| formula | symmetry | system | functional | length of lattice vector a [Å] | cell parameter along the c axis [Å] | calculated density [g/cm3] | mean nearest-neighbour (NN) spacing [Å] | shortest bond length from Li to its first coordination sphere [Å] | longest Li bond length in the first coordination shell [Å] | measured |
|---|---|---|---|---|---|---|---|---|---|---|
| ferroelectric LiNbO3 | R3c | -1.2% uniaxial strain along [0001] | PBE | 5.201 | 13.83 | 4.545 | 1.925 | 2.079 | 2.263 | unstrained LiNbO3 (R3c): a = 5.15, c = 13.867 Å (298 K), density 4.63 g/cm³ (single crystal) |